First-principles data

DFT-LDA gives Y2PdAg (P4/mmm) (+2% biaxial strain in the (110) plane) a cell volume per atom of 21.6 Å³/atom.
HSE12s gives ordered In0.25Al0.75P0.5Sb0.5 (R3m) a calculated E_gap of 1.16 eV.
DFT-LDA predicts that Br2Sr2Te (R-3m) (+2.25% [0001] uniaxial strain) has an energy relative to the unstrained structure of 0.749 meV per atom and an axial stress under uniaxial loading (tensile positive) of 0.344 GPa.
HSE12s gives Ag2Si (P4/nmm) a near-Fermi-level density of states (DOS, window half-width ≈ 0.2 eV) of 0.326 states/eV per atom.
GFN1-xTB (tight binding) gives indium gallium phosphide (InGa6P7) (R3m) ((0001) in-plane biaxial strain of +2%, no out-of-plane cell relaxation) an energy relative to the unstrained structure of 9.122 meV per atom and an average of the two in-plane principal stresses (tension taken as positive) of 3.050 GPa.
PET-MAD-S 1.6 (machine-learned potential) predicts that intermetallic Pd4AuCu (P4/mmm) has a cell volume per atom of 14.8 Å³/atom.
optPBE-vdW gives CaMg2O8Sb2 (P-3) a formation enthalpy of -2.16 eV/atom.
HSE03 predicts that YIr (P63/mmc) (remark: doubtful: it relaxed to a cell whose proportions differ from the given one's by over 8%) has an elastic stiffness coefficient c13 of 112.6 GPa, an elastic stiffness coefficient c33 of 173.5 GPa, an elastic stiffness coefficient c44 of 45.66 GPa, a Poisson's ratio (Voigt–Reuss–Hill average) of 0.360, a longitudinal acoustic velocity (polycrystalline average) of 3.916 km s⁻¹ and a polycrystalline transverse sound velocity of 1.833 km s⁻¹.
When SrN6 (Fddd) is measured, the formation enthalpy is 7.2 kJ/mol (298 K). r²SCAN predicts that strontium nitride (SrN6) (Fddd) has a formation enthalpy of -0.23 eV/atom.
rev-vdW-DF2 predicts that Te2Se (R3m) (-2.4% biaxial strain in the (0001) plane) (remark: without LO-TO splitting) has a highest phonon wavenumber at q = 0 (without LO–TO splitting) of 204 1/cm.
In experiments on HfO2 (amorphous), the band gap is 5.7 eV (electron energy loss spectroscopy). HSE gives hafnium oxide (HfO2) (C2/m) a calculated E_gap of 6.57 eV.
GGA-PBEsol gives ordered Mg0.25Zn0.75Se0.75Te0.25 (P3m1) a formation enthalpy of -0.71 eV/atom.